r2SCAN meta-GGA predicts that rhombohedral Sr3Ca3PbS8 [R-3m] has a lowest q = 0 optical phonon frequency ν_opt (minus sign if imaginary) of 70.27 cm^-1.
HSE06 hybrid DFT gives rhombohedral PdAlO2 [R-3m] a lowest q = 0 optical phonon frequency ν_opt (minus sign if imaginary) of 184.9 cm^-1.